{"formula": "CaPtN", "sg": "P42/mmc", "case": "neutral Ca vacancy, 24-atom cell, from the pure elements", "xc": "MACE-MPA-0 (machine-learned potential)", "energy of formation [eV]": 3.41}
{"formula": "V₁₂AuGa₃ intermetallic", "sg": "Pmmm", "case": "neutral Au_Ga (site 1 of 2), vs. pure elements, 32 atoms/cell", "xc": "PBEsol", "energy of formation [eV]": 0.24}
{"formula": "ZrRh₃Ge₂ (zirconium rhodium germanide)", "sg": "P6₃/mmc", "case": "neutral Ge_Rh (11-fold site), vs. pure elements, 36 atoms/cell", "xc": "PBEsol", "energy of formation [eV]": 2.01}
{"formula": "CdHg₅Te₆ (cadmium mercury telluride)", "sg": "P1", "case": "neutral Hᵢ, vs. pure elements, 24 atoms/cell", "xc": "rVV10", "remark": "doubtful: it includes the strain energy of another functional's geometry", "energy of formation [eV]": 1.35}